First-principles data

compound, system, method, remark, result
clean (111) surface of copper, "reaction Ru(tmm)(CO)3 → Ru(tmm)(CO)2* + CO* (Ru(tmm)(CO)3 = tricarbonyl(trimethylenemethane)ruthenium) at a full inhibitor layer of 1,3-dimethylimidazol-2-ylidene (bound by IMe → C5H7N2* + ½ H2; 3.4 per nm²), less one molecule per cell,, at a gas pressure of 10 Pa, in a 1.48 nm² simulation cell", transition-state theory on rev-vdW-DF2//r2SCAN+rVV10, "not checked against measurements; the inhibitors move aside, over an unknown barrier; with estimated vibrations", "log10 of the rate constant of the reaction from the adsorbed state in s⁻¹ (250 °C) 0.5; log10 of the reverse rate constant in s⁻¹ (250 °C) 6.3; log10 of the forward rate per site in s⁻¹, ignoring the reverse reaction (250 °C) -9.9"
a-HfO2 (6.7 OH/nm²), "reaction O-[C8H11O2Si]* + HfCp(NMe2)3 → O-Hf(C5H5)(NMe2)2* + [C8H11O2Si]NMe2* (HfCp(NMe2)3 = (cyclopentadienyl)tris(dimethylamido)hafnium) at a full inhibitor layer of trimethoxy(phenyl)silane (bound by SiPh(OMe)3 + H* → SiC8H11O2* + CH4O; 2.5 per nm²), less one molecule per cell,, at a gas pressure of 10 Pa, in a 1.19 nm² simulation cell", transition-state theory on ωB97M-V//r2SCAN+rVV10, "not checked against measurements; a spectator ligand has slipped on or left its metal; an unconfirmed saddle; one patch of a glass that a learned potential made; other bonds change too; the product can fall back, so it assumes a further step that takes 1 s; the reference layer relaxed to a lower form; with estimated vibrations", "log10 of the net rate per site in s⁻¹, ignoring competing reactions (150 °C) -24.6; log10 of the net rate per site in s⁻¹, ignoring competing reactions (250 °C) -23.2; log10 of the net rate per site in s⁻¹, ignoring competing reactions (350 °C) -22.3"
clean (10-10) surface of ruthenium, "reaction Hf(NMe2)4 → C8H23HfN4* + H* (by C-H scission; Hf(NMe2)4 = tetrakis(dimethylamido)hafnium) at a full inhibitor layer of (dimethylamino)trimethylsilane (bound by SiMe3(NMe2) → SiC5H14N* + ½ H2; 2.2 per nm²), at a gas pressure of 10 Pa, in a 0.92 nm² simulation cell", transition-state theory on r2SCAN+rVV10, not checked against measurements; its electronic state is in doubt; r2SCAN+rVV10's magnetism here may be an artefact; with estimated vibrations, log10 of the reverse rate constant in s⁻¹ (250 °C) 9.1; log10 of the reaction probability per collision (250 °C) -7.3
clean TiN(100) surface, "tricarbonyl(1,3-cyclohexadiene)ruthenium adsorbed on a full inhibitor layer of aniline (bound by aniline → C6H6N* + ½ H2; 4.5 per nm²), at a gas pressure of 10 Pa, in a 1.78 nm² simulation cell", transition-state theory on rev-vdW-DF2//r2SCAN+rVV10, not checked against measurements; with estimated vibrations, "log10 of the equilibrium fractional coverage by the intact molecule, ignoring reactions (250 °C) -10.9"
amorphous Si3N4 with 4.3 NH2 and 4.3 NH per nm², "reaction C2H2N3* + H2O → triazole + OH* at a full inhibitor layer of 1,2,4-triazole (bound by triazole + NH2* → C2H2N3* + NH3; 3.4 per nm²), 1.16 nm² cell, gas at 10 Pa", transition-state theory on rev-vdW-DF2//r2SCAN+rVV10, r2SCAN+rVV10 missed its lab check on layers' densities and losses; a higher saddle may lie on the way; a lower path may exist; its edge-sharing tetrahedra may be unusually reactive; one patch of a glass that a learned potential made; the slab has a lower form, Arrhenius activation energy of the reaction from the adsorbed state (250 °C) 2.16 eV; log10 of the rate constant of the reaction from the adsorbed state in s⁻¹ (250 °C) -8.8; log10 of the reverse rate constant in s⁻¹ (250 °C) -14.6; log10 of the reaction probability per collision (250 °C) -19.5
a-SiO2 (4.1 OH/nm²), "reaction O-H* + HfCl4 → O-HfCl3* + HCl at a full inhibitor layer of (dimethylamino)dimethyl(octyl)silane (bound by SiMe2(nOct)(NMe2) + H* → SiC10H23* + C2H7N; 2.8 per nm²), less one molecule per cell,, at a gas pressure of 10 Pa, in a 1.45 nm² simulation cell", transition-state theory on optB88-vdW//r2SCAN+rVV10, not checked against measurements; an unconfirmed saddle; one patch of a glass that a learned potential made; the reference layer relaxed to a lower form; the separated products may be too high; the slab has a lower form; with estimated vibrations, "log10 of the net rate per site in s⁻¹, ignoring competing reactions (150 °C) 1.7; log10 of the net rate per site in s⁻¹, ignoring competing reactions (250 °C) 1.3; log10 of the net rate per site in s⁻¹, ignoring competing reactions (350 °C) 1.0"
clean (110) surface of molybdenum, "reaction [C4H7O]* + MoF6 → F* + [C4H7O]MoF5* at a full inhibitor layer of butanal (bound by butanal → C4H7O* + ½ H2; 5.9 per nm²), at a gas pressure of 10 Pa, in a 1.54 nm² simulation cell", transition-state theory on rev-vdW-DF2//r2SCAN+rVV10, "not checked against measurements; each molecule is taken to wait as the bound ion; from a constrained structure, not a true saddle; other bonds change too; the adsorbed precursor is ionized, so this holds only at about one per cell; the product can fall back, so it assumes a further step that takes 1 s; the top may be a constrained point on the way into the layer; with estimated vibrations", "log10 of the net rate per site in s⁻¹, ignoring competing reactions (250 °C) -10.3; log10 of the net rate per site in s⁻¹, ignoring competing reactions (400 °C) -10.3; log10 of the net rate per site in s⁻¹, ignoring competing reactions (550 °C) -10.7"
clean (110) surface of tungsten, "reaction WOCl4 → WOCl4* (between the inhibitors) at a full inhibitor layer of butanethiol (bound by BuSH → C4H9S* + ½ H2; 6.1 per nm²), less one molecule per cell,, surface cell area 1.48 nm²", rev-vdW-DF2//r2SCAN+rVV10, "not checked against measurements; a lower path may exist; its electronic state is in doubt; the inhibitors move aside, over an unknown barrier; the reference layer relaxed to a lower form; the top may be a constrained point on the way into the layer", transition-state energy (relative to the separated reactants) -1.29 eV
"model Ru native oxide: disordered RuO2 overlayer on Ru(0001), 3.8 OH per nm²", "reaction C4H9S* → C4H9* + S* at a full inhibitor layer of butanethiol (bound by BuSH + OH* → C4H9S* + H2O; 3.8 per nm²), surface cell area 1.57 nm²", optB88-vdW//r2SCAN+rVV10, r2SCAN+rVV10 missed its lab check on layers' densities and losses; a structure isn't fully relaxed; its electronic state is in doubt; one patch of a glass that a learned potential made; the products may lie far above their lowest places, reaction energy (to the adsorbed products) 1.28 eV
a-Al2O3 (7.2 OH/nm²), "reaction O-[C5H10F3Si]* + MoCl5 → O-MoCl4* + [C5H10F3Si]Cl at a full inhibitor layer of (dimethylamino)dimethyl(3,3,3-trifluoropropyl)silane (bound by SiMe2(C2H4CF3)(NMe2) + H* → SiC5H10F3* + C2H7N; 1.8 per nm²), surface cell area 1.11 nm²", r2SCAN+rVV10, an unconfirmed saddle; one patch of a glass that a learned potential made; other bonds change too; the slab has a lower form, Bader charge of the reacting O atom at the transition state -1.49 e; Bader charge of the reacting Si atom at the transition state 3.04 e; Bader charge of the reacting Mo atom at the transition state 2.07 e; Bader charge of the reacting Cl atom at the transition state -0.45 e